According to RPBE on r²SCAN geometries, Be substituting for Ta in amorphous Ru37Ta37N26 (mean value over the sites sampled) (remark: not checked against measurements; a learned potential made the glass; some hops differ from the host atom's; only 1 site gave a value; sites were chosen for an easy hop of the host's atom) has a Q − Q_self for the vacancy hop, with Ta as the self-diffusing atom (barrier difference less binding) of -1.63 eV.

At the RPBE on r²SCAN geometries level, Be substituting for Ta in amorphous Ni50Ta50 (mean value over the sites sampled) (remark: the same calculation in r2SCAN missed its lab check; a learned potential made the glass; some hops differ from the host atom's; only 2 sites gave a value; sites were chosen for an easy hop of the host's atom) shows a Q − Q_self for the vacancy hop, with Ta as the self-diffusing atom (barrier difference less binding) of 0.56 eV.